Simulation summary

Formula  Theory  Remark  Surface reaction energy ΔE, each adsorbate in its own cell [eV]
decomposition of SiCH2CHCH2* into CH2CHCH2* and Si* over Co/Si-terminated CoSi(100)  optB88-vdW//rev-vdW-DF2  not checked against measurements  0.01